First-principles data

Compound & Space group & System & Theory & Remark & Δρ$_{⊥}$/ρ$_{0}$ (orbital, averaged over three axes, Bλ = 100 T·nm) [%] & Δρ$_{⊥}$/ρ$_{0}$ (orbital, averaged over three axes, Bλ = 1000 T·nm) [%] & Longitudinal orbital magnetoresistance Δρ/ρ at Bℓ = 100 T nm, averaged over three axes [%] & Longitudinal orbital magnetoresistance Δρ/ρ at Bℓ = 1000 T nm, averaged over three axes [%] \\
\hline
C54 titanium digermanide & #70 & r2SCAN-relaxed structure, a < b < c & r2SCAN+SOC + Boltzmann transport with a constant mean free path & not checked against measurements & 0.71 & 27 & 0.32 & 11 \\
heazlewoodite-type nickel subselenide & - & structure optimized with r2SCAN & HSE06 + Boltzmann transport with a constant mean free path & not checked against measurements & 0.45 & 17 & 0.15 & 6.8 \\
BaIrP & #198 & structure optimized with r2SCAN & r2SCAN + Boltzmann transport with a constant mean free path & not checked against measurements & 0.83 & 42 & 0.37 & 12 \\
L12 Pd$_{3}$Sn & #221 & structure optimized with r2SCAN & r2SCAN+SOC + Boltzmann transport with a constant mean free path & not checked against measurements & 2.3 & 110 & 1.9 & 57 \\
Ni3CdN & Pm-3m & r2SCAN structure & HSE06 + Boltzmann transport with a constant mean free path & not checked against measurements & 1.2 & 23 & 0.63 & 7.9 \\
SrZn2Ge2 & I4/mmm & r2SCAN structure & r2SCAN+SOC + Boltzmann transport with a constant mean free path & not checked against measurements & 3.8 & 93 & 1.8 & 23 \\
TlMo$_{6}$S$_{8}$ & #148 & structure optimized with r2SCAN & HSE06 + Boltzmann transport with a constant mean free path & not checked against measurements & 2.4 & 62 & 1.6 & 39 \\
Pt5Al3 & Pbam & r2SCAN structure, axes c < a < b & r2SCAN + Boltzmann transport with a constant mean free path & not checked against measurements & 1.4 & 39 & 0.49 & 9.8 \\